Compound & Case & Functional & Result \\
\hline
gaseous AlH(NHtBu) & name: (tert-butylamido)hydridoaluminium & ωB97M-V//ωB97X-D3(BJ) & Al 3p share of the orbital emptied by vertical ionization 42 %; Al 3s share of the orbital emptied by vertical ionization 32 %; H 1s share of the orbital emptied by vertical ionization 14 %; share of the orbital emptied by vertical ionization that lies outside the free atoms' occupied shells 7 %; root-mean-square radius of the orbital emptied by vertical ionization 1.7 Å \\
gaseous AlMe2(OH2) & name: aquadimethylaluminium & ωB97M-V//ωB97X-D3(BJ) & Al 3p share of the orbital emptied by vertical ionization 45 %; Al 3s share of the orbital emptied by vertical ionization 24 %; C 2p share of the orbital emptied by vertical ionization 9 %; H 1s share of the orbital emptied by vertical ionization 7 %; share of the orbital emptied by vertical ionization that lies outside the free atoms' occupied shells 9 %; root-mean-square radius of the orbital emptied by vertical ionization 1.9 Å \\